How well do first-principles methods describe URhSb (F-43m)?

Lattice constant a: calculated: DFT-PBEsol 6.467 Å | measured: 6.531 Å (MgAgAs type, powder, X-ray diffraction)